Calculated properties

Crystal  Space group  Theory  Result
Ca2ScHfSb4  P2/m  r2SCAN+rVV10  DOS at the Fermi level (SOC included) 0.26 per eV per atom
WFe2Rh5  No. 139  DFT (r2SCAN)  DOS at the Fermi level (SOC included) 0.56 per eV per atom; E_coh with spin-orbit coupling 5.57 eV/atom
MgHf2Rh3  No. 123  DFT (r2SCAN)  DOS at the Fermi level (SOC included) 0.48 per eV per atom; E_coh with spin-orbit coupling 5.82 eV/atom
IrPdSn2  No. 26  DFT (r2SCAN)  DOS at the Fermi level (SOC included) 0.26 per eV per atom
Ag4Au2In3  No. 2  DFT (r2SCAN)  DOS at the Fermi level (SOC included) 0.27 per eV per atom
CrCoPt6  P4/mmm  DFT (r2SCAN)  DOS at the Fermi level (SOC included) 1.18 per eV per atom; E_coh with spin-orbit coupling 5.09 eV/atom
Sn4Sb2TeSe  No. 42  r2SCAN+rVV10  DOS at the Fermi level (SOC included) 0.44 per eV per atom
RbAm(NH2)3  No. 15  DFT (r2SCAN)  DOS at the Fermi level (SOC included) 0.23 per eV per atom
ScNiPt2  P4/mmm  DFT (r2SCAN)  DOS at the Fermi level (SOC included) 0.49 per eV per atom; E_coh with spin-orbit coupling 5.63 eV/atom
CuAu6Ga2  No. 12  DFT (r2SCAN)  DOS at the Fermi level (SOC included) 0.29 per eV per atom
Mg6PdBi3  No. 11  r2SCAN+rVV10  DOS at the Fermi level (SOC included) 0.18 per eV per atom
CuInSn  No. 11  DFT (r2SCAN)  DOS at the Fermi level (SOC included) 0.28 per eV per atom